Q: What does r2SCAN + T-matrix and Boltzmann transport give for Y on Si's site in 3C-SiC (F-43m) (charge -1, no free-carrier scattering, 1e20 defects/cm³) (remark: this method missed its lab check on dopants that give free carriers)?
A: The mean phonon-defect scattering rate from the mass change alone (2 THz) is 0.37 ns⁻¹, the mean phonon-defect scattering rate from the mass change alone (3 THz) is 2.5 ns⁻¹, the mean phonon-defect scattering rate from the mass change alone (4 THz) is 14 ns⁻¹, the mean phonon-defect scattering rate from the mass change alone (6 THz) is 270 ns⁻¹, the mean phonon-defect scattering rate from the mass change alone (8 THz) is 100 ns⁻¹ and the mean phonon-defect scattering rate from the mass change alone (12 THz) is 54 ns⁻¹.

Q: What does HSE06 (partly with r2SCAN force constants) + T-matrix and Boltzmann transport give for Sc on Zn's site in wurtzite ZnO (P63mc) (charge +1, no free-carrier scattering, 1e20 defects/cm³) (remark: the same calculation in r2SCAN missed its lab check on dopants that give free carriers; the longest shear waves are probably too slow)?
A: The mean phonon-defect scattering rate from the mass change alone (0.5 THz) is 0.0010 ns⁻¹ and the mean phonon-defect scattering rate from the mass change alone (1 THz) is 0.016 ns⁻¹.